Calculated properties

r²SCAN gives HfTi3 (Pmmn) a CIELAB lightness of 82, a CIELAB a* of 1, a b* value of 1 and a CIELAB chroma C* of 2. r²SCAN gives LaPdCuGe2 (I-4m2) a CIELAB lightness of 72, a CIELAB a* of -1, a b* value of 2 and a CIELAB chroma C* of 2. r²SCAN predicts that Hf4IrPt3 (Pmm2) has a CIELAB lightness of 76, a CIELAB a* of 0.00, a b* value of 2 and a CIELAB chroma C* of 2. r²SCAN predicts that MoV3W2 (Cmmm) has a CIELAB lightness of 80, a CIELAB a* of 0.00, a b* value of 2 and a CIELAB chroma C* of 3. r²SCAN gives GaRu4Ta3 (P4/mmm) a CIELAB lightness of 78, a CIELAB a* of 0.00, a b* value of -2 and a CIELAB chroma C* of 2. r²SCAN predicts that Ta2NbMo5 (I4/mmm) has a CIELAB lightness of 79, a CIELAB a* of 2, a b* value of -1 and a CIELAB chroma C* of 2. r²SCAN gives Ag4PdSr (F-43m) a CIELAB lightness of 83, a CIELAB a* of 0.00, a b* value of 13 and a CIELAB chroma C* of 13. r²SCAN gives Y6PtAs2S3 (C2/m) a CIELAB lightness of 56, a CIELAB a* of 3, a b* value of -2 and a CIELAB chroma C* of 4. r²SCAN gives CuHf4S8 (F-43m) a CIELAB lightness of 65, a CIELAB a* of -11, a b* value of 4 and a CIELAB chroma C* of 12. r2SCAN+rVV10 predicts that NiS2 (R-3m) has a CIELAB lightness of 78, a CIELAB a* of -1, a b* value of 6 and a CIELAB chroma C* of 6. r²SCAN gives AuCa2Pt (Fm-3m) a CIELAB lightness of 83, a CIELAB a* of 1, a b* value of 6 and a CIELAB chroma C* of 6. r²SCAN predicts that Hf3NZn (Cmcm) has a CIELAB lightness of 75, a CIELAB a* of -2, a b* value of 5 and a CIELAB chroma C* of 5. r²SCAN gives Al12Si (Im-3) a CIELAB lightness of 97, a CIELAB a* of 0.00, a b* value of 0.00 and a CIELAB chroma C* of 0.00. r²SCAN gives Y2Pd4Ga3Al (P-4m2) a CIELAB lightness of 80, a CIELAB a* of 5, a b* value of 17 and a CIELAB chroma C* of 18. r²SCAN predicts that cubic perovskite BaGeO3 has a CIELAB lightness of 44, a CIELAB a* of 0.00, a b* value of 0.00 and a CIELAB chroma C* of 0.00. r²SCAN predicts that KCu2Se2 (I4/mmm) has a CIELAB lightness of 50, a CIELAB a* of -15, a b* value of 14 and a CIELAB chroma C* of 20. r²SCAN predicts that AgCuPd (C2/m) has a CIELAB lightness of 81, a CIELAB a* of 2, a b* value of 7 and a CIELAB chroma C* of 7. r²SCAN gives La2Pd2Zn15 (R-3m) a CIELAB lightness of 84, a CIELAB a* of -2, a b* value of 3 and a CIELAB chroma C* of 4. r²SCAN gives In8Mg4Ni3 (P-4m2) a CIELAB lightness of 88, a CIELAB a* of 2, a b* value of 0.00 and a CIELAB chroma C* of 2. r²SCAN gives MgNi4Sn2Y (R-3m) a CIELAB lightness of 76, a CIELAB a* of -1, a b* value of 13 and a CIELAB chroma C* of 13. r²SCAN gives Al3Au4SnSr2 (P-4m2) a CIELAB lightness of 87, a CIELAB a* of -2, a b* value of 8 and a CIELAB chroma C* of 8. r²SCAN predicts that AuPtRhZn3Zr3 (P-6) has a CIELAB lightness of 81, a CIELAB a* of -3, a b* value of 3 and a CIELAB chroma C* of 4. r²SCAN gives InPd4Sn3Sr2 (P-4m2) a CIELAB lightness of 86, a CIELAB a* of -3, a b* value of 20 and a CIELAB chroma C* of 20. r2SCAN+rVV10 predicts that Bi3InPd (C2/m) has a CIELAB lightness of 86, a CIELAB a* of 0.00, a b* value of 1 and a CIELAB chroma C* of 1.